compound & space group & theory & result \\
\hline
digallium pentatelluride (Ga$_{2}$Te$_{5}$) & I4/m, No. 87 & HSEsol, of the electrons alone, at long wavelengths & optical birefringence 0.647; refractive index 3.571 \\
Ag3 Ba1 Cd2(30$\bar{3}$1) slab & P6/mmm, No. 191 & DFT-r2SCAN & work function Φ 3.23 eV \\